Simulation summary

HSE predicts that the (100) surface of Nb6MoCr (I4/mmm) (4.5 Å film) has a theoretical band gap of 0.00 eV.
HSE gives CuGe2PtSr (#119) a theoretical band gap of 0.00 eV.
HISS gives ordered Pt2Al1.5In1.5 (#8) a theoretical band gap of 0.00 eV.
HSE predicts that the (11-20) facet of tristrontium dibismuthide (#164) (8.4 Å thick) has a theoretical band gap of 0.53 eV.
HSE predicts that the (110) facet of RuZn4 (#87) (8.8 Å thick) has a theoretical band gap of 0.00 eV.
r2SCAN0 gives Ca2LaInSe4 (P2/m) a theoretical band gap of 1.17 eV.
HSE gives the (10-10) facet of GeHfTi (#189) (6.1 Å thick) a theoretical band gap of 0.00 eV.
GGA-PBEsol gives the (001) facet of AgAs2 (#14) (7.7 Å thick) a theoretical band gap of 0.00 eV.